Calculated properties

orthorhombic Sr$_{4}$RuGaO$_{8}$ (Cmmm), Sr-site Na (site 2 of 2), with 25% sodium
functional: vdW-DF
remark: not the ground state
net spin moment of the cell: 2 μB
largest spin moment on one atom: 1.218 μB